{"formula": "tetragonal Cs2AgMg2F7", "sg": "I4/mmm", "xc": "r²SCAN", "shortest Mg–F bond length [angstrom]": 1.92, "shortest Ag–F bond length [angstrom]": 2.78, "shortest Cs–F bond length [angstrom]": 2.89}
{"formula": "KLuCu2Sb2", "sg": "P-3m1", "xc": "r²SCAN+rVV10", "shortest Cu–Sb bond length [angstrom]": 2.56, "shortest Lu–Cu bond length [angstrom]": 2.96, "shortest K–Sb bond length [angstrom]": 3.57}
{"formula": "CaAu2P", "sg": "Cm", "xc": "r²SCAN", "shortest Au–P bond length [angstrom]": 2.36, "shortest Ca–P bond length [angstrom]": 3.08}
{"formula": "C10H9Cl2NO3", "sg": "P-1", "xc": "r²SCAN+rVV10", "shortest C–H bond length [angstrom]": 1.08, "shortest O–N bond length [angstrom]": 1.23, "shortest C–C distance [angstrom]": 1.33, "shortest C–O bond length [angstrom]": 1.34, "shortest C–Cl bond length [angstrom]": 1.72}
{"formula": "La8SnBi4Te3", "sg": "R-3m", "xc": "r²SCAN+rVV10", "shortest La–Sn bond length [angstrom]": 3.24, "shortest La–Bi bond length [angstrom]": 3.26, "shortest La–Te bond length [angstrom]": 3.29}
{"formula": "tetragonal SrAu6Al", "sg": "P4/mmm", "xc": "r²SCAN", "shortest Au–Al bond length [angstrom]": 2.59, "shortest Au–Au distance [angstrom]": 2.67, "shortest Sr–Au bond length [angstrom]": 3.23}
{"formula": "monoclinic ScAgSi", "sg": "P21/m", "xc": "r²SCAN", "shortest Ag–Si bond length [angstrom]": 2.56, "shortest Sc–Si bond length [angstrom]": 2.74}
{"formula": "monoclinic K2Li2PuSe4", "sg": "C2/m", "xc": "r²SCAN+rVV10", "shortest Li–Se bond length [angstrom]": 2.52, "shortest Pu–Se bond length [angstrom]": 2.83, "shortest K–Se bond length [angstrom]": 3.35}
{"formula": "BaGa2Si2O8", "sg": "C2/c", "xc": "r²SCAN", "shortest Si–O bond length [angstrom]": 1.61, "shortest Ga–O bond length [angstrom]": 1.80, "shortest Ba–O bond length [angstrom]": 2.63}
{"formula": "monoclinic MnInSn2S5", "sg": "P21", "xc": "r²SCAN+rVV10", "shortest Mn–S bond length [angstrom]": 2.32, "shortest Sn–S bond length [angstrom]": 2.51, "shortest In–S bond length [angstrom]": 2.56}
{"formula": "orthorhombic Ca5P4", "sg": "Cmce", "xc": "r²SCAN", "shortest P–P distance [angstrom]": 2.28, "shortest Ca–P bond length [angstrom]": 2.87}
{"formula": "orthorhombic Mg3CuZn2", "sg": "Cmcm", "xc": "r²SCAN", "shortest Cu–Zn bond length [angstrom]": 2.52, "shortest Mg–Cu bond length [angstrom]": 2.56}
{"formula": "rhombohedral Li2YNpO6", "sg": "R-3", "xc": "r²SCAN", "shortest Li–O bond length [angstrom]": 1.97, "shortest Np–O bond length [angstrom]": 2.01, "shortest Y–O bond length [angstrom]": 2.27}
{"formula": "tetragonal Ti5Fe4Ir", "sg": "P4/mmm", "xc": "r²SCAN", "shortest Ti–Fe bond length [angstrom]": 2.55, "shortest Ti–Ir bond length [angstrom]": 2.69}
{"formula": "hexagonal Y2Ag2GeSi", "sg": "P-6m2", "xc": "r²SCAN", "shortest Ag–Ge bond length [angstrom]": 2.54, "shortest Ag–Si bond length [angstrom]": 2.54, "shortest Y–Ag bond length [angstrom]": 3.15}
{"formula": "orthorhombic FrLiCm2O4", "sg": "Cmcm", "xc": "r²SCAN", "shortest Li–O bond length [angstrom]": 1.97, "Cm–O nearest-neighbor distance [angstrom]": 2.32, "shortest Fr–O bond length [angstrom]": 3.20}
{"formula": "monoclinic Ta5Nb4Al", "sg": "C2/m", "xc": "r²SCAN", "shortest Ta–Nb bond length [angstrom]": 2.80, "shortest Ta–Ta distance [angstrom]": 2.81, "shortest Ta–Al bond length [angstrom]": 2.82}
{"formula": "trigonal TlBiHgF6", "sg": "P-31c", "xc": "r²SCAN", "shortest Bi–F bond length [angstrom]": 2.27, "shortest Hg–F bond length [angstrom]": 2.32, "shortest Tl–F bond length [angstrom]": 2.79}
{"formula": "MgMoFe4", "sg": "F-43m", "xc": "r²SCAN", "shortest Fe–Fe distance [angstrom]": 2.40, "shortest Mg–Fe bond length [angstrom]": 2.83, "shortest Mo–Fe bond length [angstrom]": 2.83}
{"formula": "monoclinic Sr3MgAg3", "sg": "C2/m", "xc": "r²SCAN", "shortest Mg–Ag bond length [angstrom]": 2.79, "shortest Ag–Ag distance [angstrom]": 2.86, "shortest Sr–Ag bond length [angstrom]": 3.32}
{"formula": "orthorhombic CrNiRuRh", "sg": "Pmmm", "xc": "r²SCAN", "shortest Cr–Ru bond length [angstrom]": 2.61, "shortest Ni–Rh bond length [angstrom]": 2.61}
{"formula": "tetragonal Rb2NaAmF6", "sg": "I4/m", "xc": "r²SCAN", "shortest Am–F bond length [angstrom]": 2.26, "shortest Na–F bond length [angstrom]": 2.28, "shortest Rb–F bond length [angstrom]": 2.89}
{"formula": "triclinic Rb2HgZn2Cl6", "sg": "P-1", "xc": "r²SCAN+rVV10", "shortest Zn–Cl bond length [angstrom]": 2.22, "shortest Rb–Cl bond length [angstrom]": 3.27, "shortest Hg–Zn bond length [angstrom]": 3.39}
{"formula": "orthorhombic La2YGa4", "sg": "Immm", "xc": "r²SCAN", "shortest Ga–Ga distance [angstrom]": 2.41, "shortest La–Ga bond length [angstrom]": 3.18, "shortest Y–Ga bond length [angstrom]": 3.26}
{"formula": "orthorhombic Li2AgCl3", "sg": "Fdd2", "xc": "r²SCAN", "shortest Li–Cl bond length [angstrom]": 2.35, "shortest Ag–Cl bond length [angstrom]": 2.58}
{"formula": "tetragonal Ba2Ag4Sn3Sb", "sg": "P-4m2", "xc": "r²SCAN", "shortest Ag–Sn bond length [angstrom]": 2.77, "shortest Ag–Sb bond length [angstrom]": 2.87, "shortest Ba–Ag bond length [angstrom]": 3.71}
{"formula": "Sr2AgAl3", "sg": "Cm", "xc": "r²SCAN", "shortest Ag–Al bond length [angstrom]": 2.74, "shortest Al–Al distance [angstrom]": 2.75, "shortest Sr–Al bond length [angstrom]": 3.24, "shortest Sr–Ag bond length [angstrom]": 3.27}
{"formula": "tetragonal UNi2Si2", "sg": "I4/mmm", "xc": "r²SCAN", "shortest Ni–Si bond length [angstrom]": 2.30, "shortest U–Ni bond length [angstrom]": 3.07}
{"formula": "tetragonal Sr3Hg2", "sg": "P4/mbm", "xc": "r²SCAN", "shortest Sr–Hg bond length [angstrom]": 3.44}
{"formula": "tetragonal Ba5Zn4Ga", "sg": "P4/mmm", "xc": "r²SCAN", "shortest Ba–Ga bond length [angstrom]": 3.51, "shortest Ba–Zn bond length [angstrom]": 3.51}
{"formula": "Y2PtAuAl4", "sg": "Amm2", "xc": "r²SCAN", "shortest Pt–Al bond length [angstrom]": 2.58, "shortest Au–Al bond length [angstrom]": 2.62, "shortest Y–Pt bond length [angstrom]": 2.91, "shortest Y–Au bond length [angstrom]": 2.93}
{"formula": "KLiMgS2", "sg": "C2/m", "xc": "r²SCAN", "shortest Li–S bond length [angstrom]": 2.41, "shortest Mg–S bond length [angstrom]": 2.43, "shortest K–S bond length [angstrom]": 3.13}